formula, case, functional, remark, infrared band strength per cell for out-of-plane polarisation [km/mol]
α-cristobalite SiO₂(101) with a single-silanol density of 4.9 nm⁻², "band of the Mo-C stretch of C bonded to Mo and O (one mode per cell) at the reacting site after the step Mo(CO)6 → Mo(CO)5* + CO, 1.6 nm² cell", rev-vdW-DF2, not checked against measurements; the product may have lower forms, 0.1